The (110) surface of zinc-blende GaAs (F-43m) (8.1 Å film) was studied in Tersoff (force field), where its surface energy equals 0.9 J m-2. As measured, the (110) surface of GaAs (F-43m) has a surface energy of 0.86 J/m² (zinc-blende, (110) face).
Within GGA-PBE, N substituting for O in HfGeO4 (I41/a) (1 in 16) is found to have a theoretical widest DOS gap near the Fermi level E_F of 2.717 eV and a theoretical occupied-unoccupied gap of 0.958 eV.
Within GGA-PBEsol, the (1 0 0) surface of ordered Sn0.25Si0.75 (C2/m, No. 12) (H-terminated 9.9 Å slab) is found to have an electron affinity of 3.8 eV.
The (10-11) surface of GeBi2Se2Te2 (R-3m) (7.1 Å film) was studied in GGA-PBEsol, where its vacuum work function equals 4.8 eV.
Within PET-OMAD-S (machine-learned potential), In3As2Sb (I-4m2, No. 119) is found to have an enthalpy of formation of -0.1 eV/atom.
The (110) surface of Pb2SSe (P2/m) (7.4 Å film) was studied in GGA-PBEsol, where its electron affinity equals 4.2 eV.
Within DFT-LDA, a Zr-for-Hf substitution (Zr_Hf) (site 1 of 3) in Hf5TiN6 (P4/mmm, No. 123) (20% Zr substitution) is found to have a DOS within ~0.4 eV of E_F of 0.328 states/eV per atom.
TiGeSi2N4O2 (P1, No. 1) was studied in DFT-LDA (remark: doubtful: it includes the strain energy of another functional's geometry), where its excess enthalpy over a mechanical mixture of P21 GeSiN2O and P21 TiSiN2O equals 15.83 meV atom⁻¹.
A (100) film of AgIn (about 7 Å thick (on the ordered crystal's own axes), with Bi for the outermost In) was studied in r2SCAN+rVV10, where its vacuum work function equals 4.2 eV.
Within GGA-PBEsol, Bi substituting for Sn in KLiSnN2 (P-4m2) (1 in 6) is found to have a unit-cell edge length a of 3.738 Å, a c of 6.234 Å, an avg. dopant–NN distance (4 neighbors) of 2.215 Å and an atomic volume change ΔΩ/Ω_0 of 2.474 %.
Within GGA-PBE, the (010) surface of FeNiB2 (Amm2) (5.8 Å film) is found to have an average distance from each atom to its closest neighbor of 1.917 Å, a slab thickness between the outermost nuclei of 4.265 Å and a closest atom–atom distance of 1.732 Å.
Within r2SCAN meta-GGA, a C-for-N substitution (C_N) in Mg4TiN4 (P-43m, No. 215) (25% C substitution) is found to have a theoretical widest DOS gap near the Fermi level E_F of 1.321 eV and a theoretical occupied-unoccupied gap of 0.000 eV.